DFT results

| Crystal | Space group | Case | Theory | Remark | Result |
|---|---|---|---|---|---|
| rutile germanium dioxide | P4₂/mnm | germanium–oxygen divacancy, net charge -1, electron spin 1/2, roughly Cs local symmetry | HSE06 | - | net spin on all the Ge atoms -0.02 electrons; net spin on all the O atoms 1.02 electrons |
| quartz (silica) | P3₂21 | complex formed by a Ge substitutional on Si and a vacant O site, defect charge -1, electron spin 1/2, point symmetry ~C1 | r2SCAN on HSE06 geometries | a lower, rearranged state exists | net spin on all the Ge atoms 0.33 electrons; net spin on all the O atoms 0.30 electrons; net spin on all the Si atoms 0.37 electrons |